Task: estimate the HSE06 result for tetragonal PdPt5Fe2 (No. 139) (remark: not the ground state).
Answer: volume 15 Å³/atom

Q: What does GGA-PBEsol give for rhombohedral InAlS3 (No. 161) (uniaxial [0001] strain of -4.5%)?
A: The lowest optical phonon at the zone centre (negative if imaginary) is 86.29 cm⁻¹, the mean lattice thermal conductivity at 300 K is 4.294 W/(m K), the lattice thermal conductivity across the c axis at 300 K is 3.893 W/(m K), the lattice thermal conductivity along the c axis at 300 K is 5.095 W/(m K) and the mean lattice thermal conductivity at 300 K with a single isotope of each element is 4.304 W/(m K).

Task: estimate the revTPSS result for Cs2NaFeCl6 double perovskite (No. 225) (shear strain of +2.25% between the [001] and [110] directions).
Answer: magnetic moment 0.5 μB/atom

Q: What does GGA-PBEsol give for orthorhombic Si4C3Ge (No. 25)?
A: The volume is 12 Å³/atom.

Q: What does GGA-PBEsol give for Ni5AuPd2 (Cmmm)?
A: The formation energy is 0.1 eV/atom.

Task: estimate the QSGW result for tetragonal MgAl2Se4 (No. 121) ((001) in-plane biaxial strain of +3%, no out-of-plane cell relaxation).
Answer: calculated band gap 3.9 eV

Q: What does r²SCAN+D3(BJ) give for orthorhombic HfVCN (No. 31)?
A: The volume is 11 Å³/atom.

Task: estimate the B3LYP result for NaGaAs (C2/m) (-3% biaxial strain in the (001) plane, other dimensions held) (remark: without LO-TO splitting).
Answer: highest zone-center phonon 278 cm-1